| compound | system | theory | remark | effective correlation energy U [eV] |
|---|---|---|---|---|
| O-O dimer formed by self-trapped holes (peroxide, defect charge +2) in a-InGaZnO4 | on atoms within a few Å of an O site at the top of the valence band, originally bonded to Zn at 1.97 Å, Ga at 1.99 Å, In at 2.13 Å, Zn at 2.16 Å | HSE06 | a learned potential made the glass; not checked against measurements, and a related check on crystals missed; a single hole may be bound too weakly; one site in one model | -1.18 |